r2SCAN+rVV10 gives B1 SrSe a magnetic moment of 0.00 μ_B/atom. r2SCAN gives ZrO2 in I41/acd, No. 142 a magnetic moment of 0.00 μ_B/atom.